DFT results

GGA-PBEsol run on Pd4GeHf [P-6m2] finished: D_calc = 11.96 g cm⁻³, average nearest-neighbor distance ⟨dNN⟩ = 2.619 Å, unit-cell parameter a = 4.455 Å, c = 5.466 Å, mean distance d_avg of the 11 nearest atoms from the Hf site = 2.784 Å